DFT results

compound, symmetry, theory, computed bandgap energy [eV]
RhSn4, Fd-3m, DFT-PBE, 0.00
strontium gold germanide SrAu2Ge2, P4/nmm, DFT-r2SCAN, 0.00
HgIn2GeTe4, I-42m, r²SCAN+rVV10, 0.00
Ba2LuSbO6, Fm-3m, DFT-HSE06, 5.50
Pb2BiO2(PO4), Cmc2_1, DFT-r2SCAN, 3.34
Hg2SiTe4, I-42m, r²SCAN+rVV10, 0.05
LuSCl, Pmmn, DFT-HSE06, 3.86
KAgCl3, I4/m, HSEsol, 0.00
Ta-Ru compound TaRu, P4/mmm, DFT-PBEsol, 0.00
thallium hafnium fluoride Tl2HfF6, C2/c, r²SCAN+rVV10, 4.08
Li5Fe3N4, Cmmm, DFT-r2SCAN, 0.23
W9O25Cl4, Amm2, DFT-r2SCAN, 2.11